According to r2SCAN meta-GGA, Ba3YPtRuO9 in C2/m has a mean phonon frequency (Ba) of 89 cm-1, a mean phonon frequency (Y) of 212 cm-1, a mean phonon frequency (Pt) of 196 cm-1, a mean phonon frequency (Ru) of 266 cm-1 and a mean phonon frequency (O) of 392 cm-1.

According to r2SCAN+rVV10, SnGeO3 in R-3, No. 148 has a mean phonon frequency (Sn) of 138 cm-1, a mean phonon frequency (Ge) of 289 cm-1 and a mean phonon frequency (O) of 483 cm-1.

At the r2SCAN meta-GGA level, Ba5Zn2(BO3)4F2 in C2/c, No. 15 shows a mean phonon frequency (Ba) of 100 cm-1, a mean phonon frequency (Zn) of 192 cm-1, a mean phonon frequency (B) of 892 cm-1, a mean phonon frequency (O) of 452 cm-1 and a mean phonon frequency (F) of 230 cm-1.

According to r2SCAN+rVV10, C7H7MnN7O in Cc, No. 9 has a mean phonon frequency (Mn) of 175 cm-1, a mean phonon frequency (C) of 851 cm-1, a mean phonon frequency (O) of 496 cm-1, a mean phonon frequency (N) of 642 cm-1 and a mean phonon frequency (H) of 1643 cm-1.

According to r2SCAN+rVV10, CsTmSiS4 in P212121, No. 19 has a mean phonon frequency (Cs) of 56 cm-1, a mean phonon frequency (Tm) of 98 cm-1, a mean phonon frequency (Si) of 405 cm-1 and a mean phonon frequency (S) of 248 cm-1.

At the r2SCAN meta-GGA level, edgarbaileyite (Hg6Si2O7) shows a mean phonon frequency (Hg) of 83 cm-1, a mean phonon frequency (Si) of 566 cm-1 and a mean phonon frequency (O) of 455 cm-1.

At the r2SCAN+rVV10 level, TlV3O6(SeO3)2 in P63, No. 173 shows a mean phonon frequency (Tl) of 32 cm-1, a mean phonon frequency (V) of 365 cm-1, a mean phonon frequency (Se) of 262 cm-1 and a mean phonon frequency (O) of 450 cm-1.

According to r2SCAN meta-GGA, Sc2Rh4ZnGa in P4/mmm, No. 123 has a mean phonon frequency (Sc) of 232 cm-1, a mean phonon frequency (Rh) of 148 cm-1, a mean phonon frequency (Zn) of 163 cm-1 and a mean phonon frequency (Ga) of 163 cm-1.

At the r2SCAN meta-GGA level, Ag5Mg3F12 in P-62m, No. 189 shows a mean phonon frequency of 224 cm-1, a Debye temperature of the mean phonon frequency of 429 K, a widest phonon gap of 0 cm-1, a zero point energy of 41.6 meV/atom and an isochoric specific heat at 298 K of 0.527 J/(g K).

According to r2SCAN meta-GGA, orthorhombic SrSnO3 in Pnma has a mean phonon frequency (Sr) of 136 cm-1, a mean phonon frequency (Sn) of 222 cm-1 and a mean phonon frequency (O) of 400 cm-1.

At the r2SCAN meta-GGA level, CaGa2Sb2O7 in R32, No. 155 shows a mean phonon frequency (Ca) of 190 cm-1, a mean phonon frequency (Ga) of 252 cm-1, a mean phonon frequency (Sb) of 165 cm-1 and a mean phonon frequency (O) of 429 cm-1.

According to r2SCAN meta-GGA, Sc5Sb4S in I4/mmm, No. 139 has a mean phonon frequency (Sc) of 176 cm-1, a mean phonon frequency (Sb) of 125 cm-1 and a mean phonon frequency (S) of 190 cm-1.